Simulation summary

1. SnPb2S3 (Immm), (100) surface, 8.3 Å film: PBEsol valence band maximum below the vacuum level 4.47 eV
2. (100) CaFe₂PAs surface (I4mm), 3.9 Å thin film: PBE (remark: doubtful) EA 4.64 eV
3. (100) VMoGe₄ surface (P2₁/m), 12.6 Å thin film: PBE E_vac − EF 4.58 eV
4. WTiO4 (Pnc2), neutral W vacancy, 24-atom cell, from the pure elements: r²SCAN (remark: doubtful: it includes the strain energy of another functional's geometry) ΔEf -0.51 eV
5. BiSb₃Se₃Te₃ (Cm), Va_Sb⁰ (site 2 of 3), calculated in a cell of 30 atoms: rev-vdW-DF2 (remark: doubtful: the moment doesn't fit the electron count, so bands are partly filled on this k-mesh) net spin magnetisation per cell 0.768 μB, maximum site-projected spin moment 0.061 μB
6. (110) MgLiSn surface (F-43m), 9.0 Å thin film: r2SCAN+D3(BJ) (remark: doubtful: it includes the strain energy of another functional's geometry) surface energy 0.56 J/m2
7. Hf₃S₄Se₂ (C2/m): PBE+D3(BJ) average volume per atom 22.6 Å³ per atom
8. SnPtS₄ (P3m1), Cr_Pt, 1 out of 4: rev-vdW-DF2 calculated width of the largest electronic gap close to EF 0.357 eV, calculated gap between the highest occupied and lowest unoccupied levels 0.000 eV
9. Sb4Te5Se (P1), neutral Se-on-Te antisite (site 5 of 5), 30-atom cell, from the pure elements: PBE+D3(BJ) ΔEf -0.21 eV
10. Co₃Ni₂Si₁₀ (C2/m): LDA electronic density of states near the Fermi level (within about 0.4 eV) 0.207 states/eV per atom
11. cubic rhenium trioxide: RPBE (remark: doubtful: the k-mesh, or the interpolation on it, may be too coarse) electronic density of states near the Fermi level (within about 0.4 eV) 0.260 states/eV per atom
12. ordered PbTe₀.₂₅Se₀.₇₅ (Pm-3m), Cuᵢ⁰, vs. pure elements, 32 atoms/cell: r2SCAN+rVV10 ΔEf 1.16 eV
13. TiMoSi₄ (F222), W_Mo, 1 out of 6: rev-vdW-DF2 electronic density of states near the Fermi level (within about 0.4 eV) 0.361 states/eV per atom
14. germanium nitride (I-43d), Sb_Ge, 1 out of 12: PBE length of lattice vector a 6.960 Å, average of the 4 shortest interatomic distances from the doping site 2.087 Å, change in average atomic volume 3.802 %
15. (001) W₂Mo₅ surface (C2/m), 10.5 Å thin film: PBE mean nearest-neighbor separation 2.632 Å, film thickness (nucleus to nucleus) 9.301 Å, shortest interatomic contact 2.576 Å
16. Na₂BiNbO₆ (Fm-3m): PW91 average electron effective mass 0.26 mₑ
17. (11-20) ordered Zr₀.₅Ti₀.₅Ge surface (R-3m), 5.7 Å thin film: PBE surface energy 1.75 J/m2
18. CuPt-ordered InGaSb2 (R3m), (11-20) surface, 9.1 Å film: PBE+D3(BJ) (remark: doubtful: it includes the strain energy of another functional's geometry) surface energy 0.53 J/m2
19. NiFe (P-6m2), (11-20) surface, 4.9 Å film: PBEsol E_vac − EF 4.38 eV
20. (11-20) NbVN₂ surface (P3m1), 4.6 Å thin film: PBEsol electronic density of states near the Fermi level (within about 0.2 eV) 0.488 states/eV per atom
21. 2H-gallium(II) sulfide, Zn_Ga, (0001)-oriented, in-plane biaxial strain of +0.8%, 1 of 16 sites doped: LDA calculated width of the largest electronic gap close to EF 1.115 eV, calculated gap between the highest occupied and lowest unoccupied levels 0.000 eV; vs measured: undoped GaS (P63/mmc): band gap = 2.5 eV
22. (100) HfZrCN surface (Pmn2₁), 4.8 Å thin film: r2SCAN+D3(BJ) (remark: doubtful: it includes the strain energy of another functional's geometry) surface energy 3.21 J/m2
23. Ge₅C₃ (P-43m): revPBE bulk modulus 116 GPa
24. ordered Sn₀.₁₂₅Ge₀.₂₅Si₀.₆₂₅ (R3m), Va_Sn⁰, calculated in a cell of 32 atoms: HSE06 (remark: doubtful) net spin magnetisation per cell 0.500 μB, maximum site-projected spin moment 0.058 μB
25. Li₂PdO₂ (Immm), F_O, 1 out of 18: HSE06@PBE (remark: doubtful) calculated width of the largest electronic gap close to EF 1.109 eV
26. (11-20) InGaAlSb₃ surface (P3m1), 8.9 Å thin film: PBE EA 3.92 eV
27. HfTi3O8 (Immm), Bi substituting for Ti (site 2 of 2), 1 in 9: PBEsol (remark: doubtful) net spin magnetisation per cell 0.332 μB, maximum site-projected spin moment 0.059 μB
28. tetragonal silver thiogallate, Ag_Ga⁰, vs. pure elements, 32 atoms/cell: RPBE (remark: doubtful: it includes the strain energy of another functional's geometry) ΔEf 3.14 eV
29. (010) ordered Ge₀.₅Si₀.₅O₂ surface (Cmmm), 6.1 Å thin film: HSE06@PBE calculated minimum direct energy gap 4.367 eV
30. ordered Sn₀.₅Si₀.₅O₂ (P2₁): PBE length of lattice vector a 5.294 Å, b-axis lattice constant 4.876 Å, lattice parameter c 7.739 Å, density 3.504 g/cm^3, mean nearest-neighbor separation 1.745 Å, conventional unit-cell parameter β 90.05 °
31. TaN (P63/mmc), (10-10) surface, 5.1 Å film: LDA E_vac − EF 4.75 eV; vs measured: TaN (phase not stated): work function = 4.3 eV (film, approximate, gate metal)
32. (001) CuAl₄ surface (Immm), 7.0 Å thin film: RPBE+D3 electronic density of states near the Fermi level (within about 0.2 eV) 0.429 states/eV per atom